First-principles data

We ran DFT-HSE06 on O-site F in baddeleyite-type hafnium oxide (on the O site with 3 Hf neighbours at a mean 2.08 Å, net spin 1 μB at charge 0 and 0 μB at charge -1) (remark: the host also self-traps holes; such values missed their lab check) and found that its emission linewidth at 0 K for hole capture by the -1 charge state is 0.48 eV.
When Si-site Bi in beta-silicon nitride (net spin 1 μB at charge 0 and 0 μB at charge -1, in a metastable form at charge 0) is calculated with DFT-HSE06 (remark: it has rearranged away from the named sites; one charge is never the lowest (negative U); such values missed their lab check), the 0 K emission peak width (FWHM) for capture of a CBM electron by the 0 charge state is 0.66 eV and the emission linewidth at 0 K for hole capture by the -1 charge state is 0.61 eV.
We ran DD-r2SCAN on the C–Cu complex (C$_{\mathrm{Si}}$–Cu$_{\mathrm{i}}$) in diamond cubic silicon (space group Fd$\bar{3}$m) (net spin 0 μB at charge +1 and 1 μB at charge 0) (remark: one charge is never the lowest (negative U); the pair isn't bound at some charges; such values missed their lab check) and found that its 0 K emission peak width (FWHM) for capture of a CBM electron by the +1 charge state is 0.07 eV and its emission linewidth at 0 K for hole capture by the 0 charge state is 0.08 eV.
When C-site F in 4H-silicon carbide (on the quasi-cubic site of C, net spin 1 μB at charge +2 and 0 μB at charge +1) is calculated with DD-r2SCAN (remark: one charge is never the lowest (negative U); such values missed their lab check), the 0 K emission peak width (FWHM) for capture of a CBM electron by the +2 charge state is 0.32 eV.